[MACE-MPA-0 (machine-learned potential)] SnZrBa2O6 (Fm-3m): GH = 83.54 GPa, VRH Young's modulus = 209.2 GPa, mixing enthalpy with respect to Pm-3m BaZrO3 and Pm-3m BaSnO3 = -26.53 meV/atom, Voigt-Reuss-Hill Poisson ratio ν_VRH = 0.252, aggregate compressional wave velocity VP = 6.263 km s⁻¹, transverse sound velocity vt of the polycrystalline aggregate = 3.606 km s⁻¹
[PBEsol] PbSnSTe (R3m), (11-20) surface, 4.3 Å film: average nearest-neighbour interatomic distance = 2.716 angstrom, slab thickness d between the centres of the outermost atoms = 2.171 angstrom, minimum nearest-neighbour distance = 2.603 angstrom
[PBEsol] LiInO (P4/mmm), Co replacing Li, with 12.5% cobalt: average DOS within approximately ±0.4 eV of the Fermi level = 0.298 states/eV per atom, near-EF spin polarization = -46.11 %, net magnetic moment of the simulation cell (spin only) = 1.373 μB, largest single-site spin moment (m_max) = 1.167 μB
[r²SCAN+D3(BJ)] (100) AlGa4P5 surface (Imm2), 5.8 Å thick: EA = 4.99 eV